DFT results

With LDA, we obtain for VKCs2Br6 [Fm-3m] (spins alternating (001) planes) a magnetic moment per atom of 0.00 μB per atom. With HSE06, we obtain for V4Co3SrO12 [Im-3] (remark: doubtful: the run may have ended in a false, metastable or unconverged electronic or spin state) a magnetic moment per atom of 0.35 μB per atom. Calculations on Ni3Rh3Fe [I4mm] with PBEsol yield a magnetic moment per atom of 0.60 μB per atom. Calculations on V2PtSe6 [C2/m] (spins alternating (010) planes) with rev-vdW-DF2 yield a magnetic moment per atom of 0.00 μB per atom. With MS1, we obtain for IrFe4 [I4/m] a magnetic moment per atom of 2.12 μB per atom. With LDA, we obtain for CrS [P63/mmc] (+2.4% biaxial strain in the (0001) plane, other dimensions held) a magnetic moment per atom of 0.00 μB per atom. With HSEsol, we obtain for Mn2NdBaO5 [P4/mmm] a magnetic moment per atom of 1.33 μB per atom. Calculations on ZnCoMn2 [F-43m] with M06-SX (remark: not the ground state) yield a magnetic moment per atom of 2.58 μB per atom. With rev-vdW-DF2, we obtain for VHf2Se6 [C2/m] a magnetic moment per atom of 0.13 μB per atom. With MN15-L, we obtain for Ag14IrCo [Cmmm] a magnetic moment per atom of 0.11 μB per atom. With PBEsol, we obtain for Pt2Fe2V [C2/m] (-1% uniaxial strain along [010]) (remark: doubtful) a magnetic moment per atom of 0.90 μB per atom. With r2SCAN, we obtain for Ni7Ge [P-6m2] a magnetic moment per atom of 0.48 μB per atom.